First-principles data

Within N12, Al2B4N5Sb (R3) is found to have an electron band mass of 1.43 m₀.